First-principles data

| crystal | symmetry | system | method | remark | result |
|---|---|---|---|---|---|
| Gd2CoAl4Ge2(100) | No. 139 | thickness t = 4.1 Å | DFT-HSE06 | - | density of states within about 0.2 eV of the Fermi level 0.403 states/eV per atom; spin polarisation near the Fermi level -3.52 %; largest spin moment on one atom 7.263 μB |
| MnTe2 | P-3m1 | sheet, 3 layers | DFT-HSE06 | - | density of states within about 0.2 eV of the Fermi level 0.344 states/eV per atom; spin polarisation near the Fermi level 62.54 %; largest spin moment on one atom 4.085 μB |
| Ti2ZrMoTe8 | No. 10 | two-dimensional structure, 1L | rVV10 | not the ground state | density of states within about 0.2 eV of the Fermi level 0.501 states/eV per atom; largest spin moment on one atom 1.182 μB |
| Zr3N2(11-20) | No. 160 | thickness t = 9.6 Å | r2SCAN+SOC | - | density of states within about 0.2 eV of the Fermi level 0.653 states/eV per atom |
| V7Co6 | R-3m | (10-11) surface, 4.0 Å film | DFT-PBEsol | - | density of states within about 0.2 eV of the Fermi level 1.745 states/eV per atom |
| Cu2Ru3O8 | C2/m | (100) surface, 4.7 Å film | r2SCAN+rVV10 | doubtful | density of states within about 0.2 eV of the Fermi level 0.440 states/eV per atom; largest spin moment on one atom 1.154 μB |
| RhNiP(10-10) | No. 189 | thickness t = 10.2 Å | DFT-HSE06 | - | density of states within about 0.2 eV of the Fermi level 0.293 states/eV per atom |
| ScAg8(110) | No. 139 | thickness t = 12.2 Å | DFT-r2SCAN | - | density of states within about 0.2 eV of the Fermi level 0.451 states/eV per atom |
| RhPt2Pd8 | C2/m | (001) surface, 17.7 Å film | r2SCAN+SOC | - | density of states within about 0.2 eV of the Fermi level 1.787 states/eV per atom |
| AgCu2Sn4 | - | film with its surfaces parallel to the (10-11) planes, thickness t ≈ 7 Å (ordered-cell indices), Al substitution at the outermost Sn sites | DFT (LDA) | - | density of states within about 0.2 eV of the Fermi level 0.334 states/eV per atom |
| LaRu2B2 | Fddd | (010) surface, 6.8 Å film | DFT-HSE06 | - | density of states within about 0.2 eV of the Fermi level 0.486 states/eV per atom |
| ScPtAgIn(110) | No. 216 | thickness t = 7.0 Å | DFT-HSE06 | doubtful | density of states within about 0.2 eV of the Fermi level 0.367 states/eV per atom |
| LaPtAlSi2 | I4mm | - | DFT-PBEsol | - | density of states within about 0.2 eV of the Fermi level 0.363 states/eV per atom; shear modulus (Hill average) 55.22 GPa; Young's modulus (Hill average) 143.2 GPa; elastic constant C11 180.7 GPa; elastic constant C12 72.40 GPa; elastic constant C13 88.11 GPa |
| Nb5Ir4Pd | P4/mmm | (101) surface, 11.2 Å film | DFT-r2SCAN | - | density of states within about 0.2 eV of the Fermi level 0.782 states/eV per atom |
| BaRuPF(101) | No. 129 | thickness t = 11.2 Å | EV93 | - | density of states within about 0.2 eV of the Fermi level 0.316 states/eV per atom |
| Co3Pt4Ni2(100) | No. 12 | thickness t = 7.8 Å | DFT-r2SCAN | - | density of states within about 0.2 eV of the Fermi level 0.832 states/eV per atom; spin polarisation near the Fermi level -56.40 %; largest spin moment on one atom 2.202 μB |
| WAlO4 | No. 65 | - | DFT-r2SCAN | - | density of states within about 0.2 eV of the Fermi level 0.158 states/eV per atom |
| Co4PdAl5 | No. 123 | - | WC | - | density of states within about 0.2 eV of the Fermi level 0.372 states/eV per atom |
| SrZrPt2 | No. 123 | - | DFT-r2SCAN | - | density of states within about 0.2 eV of the Fermi level 0.523 states/eV per atom; mean Fermi velocity 4.996 10⁵ m/s |
| Ti2PdN | P63/mmc | (11-20) surface, 5.9 Å film | DFT-PBEsol | - | density of states within about 0.2 eV of the Fermi level 1.036 states/eV per atom |
| La3B2N4 | Immm | (100) surface, 3.6 Å film | DFT-HSE06 | - | density of states within about 0.2 eV of the Fermi level 0.381 states/eV per atom |
| B19′ TiPd(010) | - | thickness t = 9.0 Å | DFT-HSE06 | - | density of states within about 0.2 eV of the Fermi level 0.826 states/eV per atom |
| Y2CuGa | - | film with its surfaces parallel to the (110) planes, ca. 7 Å thick | SOGGA | - | density of states within about 0.2 eV of the Fermi level 0.737 states/eV per atom |
| CsCuCoS2(100) | No. 119 | thickness t = 5.7 Å | DFT-PBEsol | - | density of states within about 0.2 eV of the Fermi level 0.552 states/eV per atom; largest spin moment on one atom 1.942 μB |
| TiNb2Mo3 | No. 38 | - | DFT-PBEsol | - | density of states within about 0.2 eV of the Fermi level 0.967 states/eV per atom |
| CoNiCu2 | No. 160 | - | HISS | doubtful: the cells may be in different spin or electronic states, so their differences needn't come from the stated change | density of states within about 0.2 eV of the Fermi level 0.218 states/eV per atom; spin polarisation near the Fermi level -7.89 %; largest spin moment on one atom 1.808 μB |
| LaNiGeN(100) | No. 129 | thickness t = 3.8 Å | DFT-r2SCAN | - | density of states within about 0.2 eV of the Fermi level 0.204 states/eV per atom |
| Co2AgCu | R-3m | (11-20) surface, 6.5 Å film | DFT-r2SCAN | - | density of states within about 0.2 eV of the Fermi level 0.587 states/eV per atom; spin polarisation near the Fermi level -47.59 %; largest spin moment on one atom 2.084 μB |
| LaTi2Ga4 | - | film with its surfaces parallel to the (100) planes, thickness t ≈ 14 Å (ordered-cell indices), In substitution at the outermost Ga sites | DFT-HSE06 | - | density of states within about 0.2 eV of the Fermi level 0.787 states/eV per atom |
| Zr2Ti3N5 | Immm | (010) surface, 8.8 Å film | DFT-PBEsol | - | density of states within about 0.2 eV of the Fermi level 0.493 states/eV per atom |
| Nb2VMo(110) | No. 225 | thickness t = 11.2 Å | DFT-HSE06 | - | density of states within about 0.2 eV of the Fermi level 0.931 states/eV per atom |
| Mg2YAs2 | - | (11-20) film, about 11 Å thick (on the ordered crystal's own axes) | TASK | - | density of states within about 0.2 eV of the Fermi level 0.419 states/eV per atom |